Calculated properties

RPBE run on In diffusion along the coincidence interface of Cu(111) with Ti-terminated TiN(111), matched at 4:3 surface cells, rotated by 30°, TiN strained by -2.4% and -2.4% (remark: the same calculation in r2SCAN missed its lab check; an idealized interface) finished: energy penalty for substitutional occupancy by In relative to its most stable state there = 0.00 eV, energy of the In_Cu–v_Cu pair above the most favourable In configuration there = 0.48 eV